First-principles data

In3Al2GaN6 in Cm by PBE (remark: doubtful: it includes the strain energy of another functional's geometry) → energy of mixing ΔE_mix (reference states: InGaN2 and InAlN2, both in space group Cm) -6.343 meV atom⁻¹
ScInO3 in C2/m, (100) surface, 5.8 Å film by PBE → electron affinity (EA) 3.9 eV